{"compound": "cubic Be3CdTe4", "space_group": "P-43m", "method": "DFT-PBEsol", "calculated band gap [eV]": 1.81}
{"compound": "tetragonal lithium zinc antimonide", "space_group": "P4/nmm", "method": "SevenNet-0 (machine-learned potential)", "elastic constant C44 [GPa]": 7.79, "Poisson's ratio (Hill average)": 0.400, "longitudinal speed of sound in a polycrystal [km/s]": 2.947, "transverse speed of sound in a polycrystal [km/s]": 1.204, "elastic Debye temperature [K]": 145.8}